Formula; Method; Remark; Activation barrier from the adsorbed reactant [eV]
dissociation of adsorbed CHNH2 into adsorbed CNH2 and H on Ni(111); r2SCAN+rVV10//rev-vdW-DF2; the same calculation in rev-vdW-DF2 missed its lab check; 0.25